Calculated properties

| Formula | System | Functional | Remark | Piezoelectric tensor component e33 [C/m2] | Piezoelectric tensor component e31 [C/m2] | Piezoelectric tensor component e32 [C/m2] | Piezoelectric tensor component e15 [C/m2] | Piezoelectric tensor component e24 [C/m2] |
|---|---|---|---|---|---|---|---|---|
| ZrO2:(Ga,V) in the polar Pca2₁ phase, on 3.12% and 3.12% of cation sites respectively | zero stress, single Zr30GaVO64 SQS, single domain, axis 1 ∥ long axis, axis 3 ∥ P (fluorite reference) | r2SCAN+rVV10 | not checked against measurements | -1.88 | -2.43 | -2.20 | -0.43 | 0.83 |